compound, symmetry, method, result
Pb₃O₂(SO₃), Cmc2₁, HSE, computed VBM–CBM gap 3.69 eV
Rb₂PaNp₂Se₆, C2/m, r2SCAN+rVV10, average volume per atom 34.4 Å^3/atom